Calculated properties

heavily doped SiGe (F-43m) with 0.926% substitution of Si by N ([N] = 2.2×10²⁰ cm⁻³) (ordered alloy, neutral dopants in a periodic supercell, undoped r2SCAN lattice parameters, -43m site symmetry) was studied in DFT (r2SCAN) (remark: not checked against measurements), where its mean NN distance d_NN of N equals 2.131 angstrom, its N off-centering distance equals 0.00 angstrom, its total spin moment per impurity equals 0.57 Bohr magnetons and its average nearest-neighbor distance of the replaced atom in the undoped crystal equals 2.402 angstrom.

zinc-blende SiC (3C, F-43m) with 3.12% N substitution on the C sublattice (1.5×10²¹ dopants/cm³) (r2SCAN cell size and shape kept as before doping, periodically spaced neutral dopants, local point group -43m) was studied in DFT (r2SCAN) (remark: not checked against measurements), where its mean NN distance d_NN of N equals 1.913 angstrom, its N off-centering distance equals 0.00 angstrom and its average nearest-neighbor distance of the replaced atom in the undoped crystal equals 1.887 angstrom.

Within DFT (r2SCAN), heavily nitrogen-doped Si3Ge (P-4m2) with 4.17% silicon-site substitution (1.5×10²¹ cm⁻³) (ordered alloy, periodic array of neutral dopants, site beside 4 Si, at the undoped r2SCAN lattice, site symmetry m) (remark: not checked against measurements; another form is close in energy, and other methods may prefer it) is found to have a mean NN distance d_NN of N of 2.173 angstrom, a d_min(N–NN) of 1.851 angstrom, a maximum nearest-neighbor (NN) distance d_max of N of 3.125 angstrom, a N off-centering distance of 0.59 angstrom, a total spin moment per impurity of 1 Bohr magnetons and an average nearest-neighbor distance of the replaced atom in the undoped crystal of 2.362 angstrom.

Within DFT (r2SCAN), bulk Si (Fd-3m) containing N_Si defects at a site fraction of 1.85% (9.2×10²⁰ cm⁻³) (r2SCAN cell size and shape kept as before doping, periodically spaced neutral dopants, local point group 3m) (remark: not checked against measurements; another form is close in energy, and other methods may prefer it) is found to have a mean NN distance d_NN of N of 2.181 angstrom, a d_min(N–NN) of 1.867 angstrom, a maximum nearest-neighbor (NN) distance d_max of N of 3.124 angstrom, a N off-centering distance of 0.53 angstrom, a total spin moment per impurity of 0.93 Bohr magnetons and an average nearest-neighbor distance of the replaced atom in the undoped crystal of 2.357 angstrom.